Calculated properties

[DFT (PBEsol)] SrAu2O2 (I4_1/amd): E_form = -1.1 eV per atom
[DFT (PBEsol)] WVC2 (P-6): E_form = 0.0 eV per atom